{"compound": "Hf3Se5Te", "space_group": "R3, rhombohedral", "method": "r2SCAN+D3(BJ)", "formation energy [eV per atom]": -1.46}
{"compound": "Sr4Sb2S", "space_group": "I4/mmm, tetragonal", "method": "PBEsol", "formation energy [eV per atom]": -1.27}
{"compound": "ordered Zr0.8Ti0.2N", "space_group": "C2/m, monoclinic", "method": "SevenNet-0 (machine-learned potential)", "formation energy [eV per atom]": -1.34}
{"compound": "ordered Cd0.2Zn0.8O", "space_group": "I4/mmm, tetragonal", "method": "HSE06", "formation energy [eV per atom]": -1.30}
{"compound": "Al3Se2S", "space_group": "C2/m, monoclinic", "system": "C2/m-ordered", "method": "SG4", "remark": "doubtful: it includes the strain energy of another functional's geometry", "formation energy [eV per atom]": -0.44}
{"compound": "V5S2", "space_group": "I4/mmm, tetragonal", "method": "rVV10", "formation energy [eV per atom]": -0.56}
{"compound": "Hf2CrPt", "space_group": "P4/mmm, tetragonal", "method": "r2SCAN", "formation energy [eV per atom]": -0.51}
{"compound": "Ti4CrMoFe2", "space_group": "P4/mmm", "method": "MS-B86bl", "remark": "doubtful: the cells may be in different spin or electronic states, so their differences needn't come from the stated change", "formation energy [eV per atom]": -0.14}
{"compound": "MgScAu4Zn2", "space_group": "R-3m, rhombohedral", "system": "50% unlike-species pairs, R-3m ordering", "method": "r2SCAN", "formation energy [eV per atom]": -0.52}
{"compound": "Al5GaNP3As2", "space_group": "Pm, monoclinic", "method": "SOGGA11", "formation energy [eV per atom]": -0.59}
{"compound": "Ge7Si5", "space_group": "Pm, monoclinic", "method": "PBEsol", "formation energy [eV per atom]": 0.01}
{"compound": "SnSSe", "space_group": "Pm, monoclinic", "method": "rev-vdW-DF2", "formation energy [eV per atom]": -0.42}
{"compound": "In2Pd6B", "space_group": "Fm-3m, cubic", "method": "PBEsol", "formation energy [eV per atom]": -0.52}
{"compound": "Ca2AgCuS2F2", "space_group": "P-4m2", "method": "PET-MAD-S 1.6 (machine-learned potential)", "formation energy [eV per atom]": -2.24}
{"compound": "Ti2VS4Te2", "space_group": "P3m1, trigonal", "method": "r2SCAN+D3(BJ)", "formation energy [eV per atom]": -1.04}
{"compound": "HfTa4Mo", "space_group": "Amm2, orthorhombic", "method": "MACE-MPA-0 (machine-learned potential)", "formation energy [eV per atom]": 0.03}
{"compound": "In4Bi2Se9", "space_group": "P-1, triclinic", "method": "LDA", "remark": "doubtful: it includes the strain energy of another functional's geometry", "formation energy [eV per atom]": -0.47}
{"compound": "MgPd5Al4", "space_group": "P4/mmm, tetragonal", "method": "r2SCAN", "formation energy [eV per atom]": -0.89}
{"compound": "potassium hexafluorobromate(V)", "space_group": "R-3m, rhombohedral", "method": "LDA", "formation energy [eV per atom]": -1.75}
{"compound": "CoBi2O6", "space_group": "P-31m, trigonal", "method": "LAK", "remark": "doubtful: it includes the strain energy of another functional's geometry", "formation energy [eV per atom]": -0.93}
{"compound": "Zn4SSe3", "space_group": "Pmn21", "method": "PET-MAD-S 1.6 (machine-learned potential)", "formation energy [eV per atom]": -0.90}
{"compound": "Mg2YTaO6", "space_group": "R3, rhombohedral", "method": "MACE-MPA-0 (machine-learned potential)", "formation energy [eV per atom]": -3.15}
{"compound": "CaRuIn", "space_group": "Pnma", "method": "r2SCAN", "formation energy [eV per atom]": -0.10}
{"compound": "Nb6MoCo5", "space_group": "Immm, orthorhombic", "method": "MACE-MPA-0 (machine-learned potential)", "formation energy [eV per atom]": -0.03}